Simulation summary

We ran r2SCAN ΔSCF on r2SCAN+rVV10 geometries on a surface N atom (bonded to 3 Si, and to Ru of the adsorbate; 1.1 Å below the adsorbate-free surface's top heavy atom) beside the adsorbed product of the step N-H* + Ru(EtCp)2 → N-Ru(EtCp)* + EtCpH on β-Si3N4(0001) surface with 6.0 NH2 and 6.0 NH groups per nm² (adsorbed at a surface density of 0.67 × 10¹⁴ per cm²) (remark: its lab check passed, but had no case like this; the product may have lower forms) and found that its N 1s XPS peak position on a binding-energy scale zeroed at the adsorbate-free surface's vacuum level and calibrated with one measured line is 400.92 eV, its ΔBE(N 1s) vs. the substrate peak is 0.50 eV, its ΔBE_initial(N 1s) vs. substrate peak is 0.64 eV and its N 1s XPS shift due to final-state effects, measured from the substrate's own peak is -0.14 eV.

When an N atom (bonded to 2 C and Zr, and to Ru of the surface; one of 3 alike) of intact adsorbed Zr(NMe2)4 on uncovered (0001) face of ruthenium (adsorbed at a surface density of 0.99 × 10¹⁴ per cm²) is calculated with RPBE ΔSCF on r2SCAN+rVV10 geometries (remark: its lab check passed, but had no case like this), the N 1s binding energy (referenced to the Fermi level, calibrated to one measured line) is 398.62 eV.